{"compound": "FrNa₂Bi", "system": "(010) thin film, approximately 8 Å thick, indexed in the ordered unit cell, with K on the outermost Na sites", "method": "HSE", "ionization energy [eV]": 2.0}
{"compound": "monoclinic CdZnGe₂O₆", "space_group": "C2/c", "system": "(0 0 1) surface plane, 5.3 Å thick film", "method": "BEEF-vdW", "ionization energy [eV]": 7.2}
{"compound": "tetragonal ordered In₀.₅Al₀.₅Sb", "space_group": "P4̄m2", "system": "(1 0 0) surface plane, 11.2 Å thick film", "method": "HSE", "ionization energy [eV]": 5.0}
{"compound": "double perovskite Ba₂CaTeO₆", "system": "(1 1 0) surface plane, 11.8 Å thick film", "method": "HSE", "ionization energy [eV]": 6.3}
{"compound": "monoclinic CrGaSe₃", "space_group": "P2₁/m", "system": "isolated sheet, thickness of 2 layers", "method": "r²SCAN+rVV10", "ionization energy [eV]": 5.8}
{"compound": "rhombohedral CdGa₄Bi₄S", "space_group": "R3m", "system": "(0 1 0) surface plane, 8.9 Å thick film", "method": "r²SCAN+D4", "ionization energy [eV]": 4.5}
{"compound": "σ-Ni₂P₂O₇", "system": "(0 1 0) surface plane, 9.8 Å thick film", "method": "r²SCAN", "remark": "not the ground state", "ionization energy [eV]": 7.0}
{"compound": "AsSeCl", "system": "isolated sheet", "method": "HSE", "ionization energy [eV]": 6.3}
{"compound": "MgTl2SiSe4", "space_group": "I-42m", "system": "(100) surface, 4.0 Å film", "method": "AM05", "ionization energy [eV]": 5.6}
{"compound": "KAlTi2O6", "space_group": "C2/c", "system": "(010) surface, 11.4 Å film", "method": "HSE", "ionization energy [eV]": 6.5}
{"compound": "rhombohedral Li₄SrAs₂", "space_group": "R3̄m", "system": "(112̄0) surface plane, 10.9 Å thick film", "method": "mBEEF", "ionization energy [eV]": 4.1}
{"compound": "BaSrZn2SiSn", "space_group": "P3m1", "system": "(11-20) surface, 4.4 Å film", "method": "HSE", "remark": "doubtful: this k-mesh is coarse for a metal", "ionization energy [eV]": 3.2}
{"compound": "monoclinic SrTlO₂Br", "space_group": "P2₁/m", "system": "(0 1 0) surface plane, 6.5 Å thick film", "method": "r²SCAN", "ionization energy [eV]": 5.6}
{"compound": "tetragonal Fr₂MgF₄", "space_group": "I4/mmm", "system": "(1 0 0) surface plane, 10.5 Å thick film", "method": "HSE", "ionization energy [eV]": 7.0}
{"compound": "In2S", "space_group": "P31m", "system": "(10-10) surface, 17.1 Å film", "method": "r²SCAN", "ionization energy [eV]": 4.2}
{"compound": "monoclinic Mg₂CdO₃", "space_group": "Cc", "system": "(0 1 0) surface plane, 5.0 Å thick film", "method": "r²SCAN", "ionization energy [eV]": 5.5}
{"compound": "rhombohedral Sn₃PtS₈", "space_group": "R3̄m", "system": "isolated sheet, thickness of 2 layers", "method": "HSE06+D3", "ionization energy [eV]": 7.1}
{"compound": "cubic Cs₂NaScH₆", "space_group": "Fm3̄m", "system": "(1 1 0) surface plane, 9.4 Å thick film", "method": "HLE17", "ionization energy [eV]": 6.2}
{"compound": "Bi₂Te₃", "system": "isolated sheet", "method": "MS1", "ionization energy [eV]": 5.3}
{"compound": "SrSnS2", "space_group": "P21/m", "system": "(100) surface, 12.6 Å film", "method": "HISS", "ionization energy [eV]": 5.2}
{"compound": "Hf2ZrS4Se2", "system": "sheet", "method": "HSE12", "remark": "doubtful", "ionization energy [eV]": 6.8}
{"compound": "triclinic FrGaSSe", "space_group": "P1̄", "system": "(1 1 0) surface plane, 10.6 Å thick film", "method": "HSE", "ionization energy [eV]": 5.6}
{"compound": "tetragonal HgZn₂Te₃", "space_group": "I4̄m2", "system": "(1 0 0) surface plane, 4.4 Å thick film", "method": "HSE", "ionization energy [eV]": 5.6}
{"compound": "tetragonal In₂Ga₂BAs₅", "space_group": "I4̄m2", "system": "(1 0 0) surface plane, 7.9 Å thick film", "method": "GGA-PBEsol", "ionization energy [eV]": 4.5}